Si0.5Ge0.5(100)-p(2×2) buckled dimers + 9.8 Cl/nm² (adsorbed on the bare surface), removal of one surface atom as SiCl3(g), 1.23 nm² supercell
functional: HSE06//r2SCAN+rVV10
remark: not checked against measurements; a rebuilt layer, which a real surface needn't reach; an upper bound; one random arrangement of the alloy
ΔE_rem (minimum over sites found, any ligands supplied by the surface): 1.63 eV

initially unpassivated palladium (111) surface with fluorine adsorbed to an areal density of 22.9 atoms/nm², removal of one surface atom as PdF2(g), 0.79 nm² supercell
functional: r2SCAN+rVV10
remark: not checked against measurements; a rebuilt layer, which a real surface needn't reach; an upper bound; its electronic state is in doubt; r2SCAN+rVV10's magnetism here may be an artefact
ΔE_rem (minimum over sites found, any ligands supplied by the surface): 3.45 eV

Si(110), with one H on each top Si atom, after adsorbing 1.6 HF per nm², removal of one surface atom as SiF2(g), 1.25 nm² cell
functional: RPBE//r2SCAN+rVV10
remark: not checked against measurements; a rebuilt layer, which a real surface needn't reach; an upper bound
ΔE_rem (minimum over sites found, any ligands supplied by the surface): 1.08 eV

6.3 O per nm² adsorbed on Ge(100)-(2×1) with both atoms of every dimer singly capped by Cl, removal of one surface atom as GeCl(g), 1.28 nm² supercell
functional: r2SCAN+rVV10
remark: not checked against measurements; a rebuilt layer, which a real surface needn't reach; an upper bound
ΔE_rem (minimum over sites found, any ligands supplied by the surface): 3.54 eV

O-adsorbed GaAs(110) (θ = 4.4 O/nm², initially adsorbate-free surface), removal of one surface atom as Ga(g), 1.35 nm² supercell
functional: HSE06//r2SCAN+rVV10
remark: not checked against measurements; a rebuilt layer, which a real surface needn't reach; an upper bound
ΔE_rem (minimum over sites found, any ligands supplied by the surface): 5.29 eV

rearranged form of bare β-Si3N4(0001), after replacing 4.0 N per nm² by 3 Br each, removal of one surface atom as SiBr4(g), 1.50 nm² cell
functional: r2SCAN+rVV10
remark: not checked against measurements; a rebuilt layer, which a real surface needn't reach; an upper bound
ΔE_rem (minimum over sites found, any ligands supplied by the surface): 1.83 eV

4H-SiC(0001)–H (one H per topmost Si) after Br substitution at 12.2 sites per nm², removal of one surface atom as SiBr(g), 0.98 nm² supercell
functional: r2SCAN+rVV10
remark: not checked against measurements; a rebuilt layer, which a real surface needn't reach; an upper bound; on the hexagonally stacked one of this polytype's two terraces
ΔE_rem (minimum over sites found, any ligands supplied by the surface): 6.07 eV